HSE06 gives tetragonal Rh4Sc4Y5 [#87] (remark: doubtful: it includes the strain energy of another functional's geometry) an enthalpy of formation of -0.72 eV/atom.
GAM gives an atomically thin sheet of monoclinic Hf2S3Se [#6] (3 layers) (remark: doubtful) an IP of 5.76 eV.
HSE06 gives hexagonal BiPbK [#186] a calculated electronic band gap of 0.38 eV.
r²SCAN predicts that a neutral native vanadium interstitial in hexagonal VCsI3 [#194] (30-atom cell) (remark: not the ground state) has a total magnetization of the cell of 17 μB.
vdW-DF2 predicts that monoclinic Zn2Ag2La3Sr [#8] has an electronic density of states near the Fermi level (within about 0.4 eV) of 0.963 states/eV per atom.
PBEsol predicts that an O-on-N substitution in tetragonal ULiN2 [#141] (1 in 16) has a lattice parameter along the a axis of 4.330 Å, a lattice constant c of 11.02 Å, an average distance from the dopant site to its 5 nearest neighbors of 2.257 Å and a ΔV_atom/V_atom of 0.360 %.
G0W0+BSE predicts that orthorhombic AlGaMgO4 [#74] has a n_BSE(589 nm) of 1.796.
PET-OMat-S (machine-learned potential) gives monoclinic Zr5TeS3 [#8] an isotropic shear modulus μ (Hill approximation) of 43.10 GPa, a polycrystalline Young's modulus (Hill) of 109.7 GPa, a maximum zone-centre vibrational frequency of the computational cell of 310.7 1/cm, an energy relative to the composition-weighted average of Zr5Te4 and Zr5S4 in their I4/m forms of 9.879 meV atom⁻¹, a Poisson's ratio (Hill) of 0.272 and a longitudinal sound velocity vl (polycrystalline) of 4.861 km s⁻¹.